DD-RSH-CAM predicts that Zr_La in C-type lanthanum(III) oxide (lattice site of multiplicity 8 and Wyckoff letter a, bonded to 6 O, bond lengths averaging 2.45 Å) (remark: this charge state isn't settled) has a shortest Zr–O bond length, q = +1 of 2.16 Å, an off-centre displacement of the Zr atom at charge +1 of 0.00 Å, a shortest Zr–O bond length, q = -1 of 2.10 Å and an off-centre displacement of the Zr atom at charge -1 of 0.38 Å.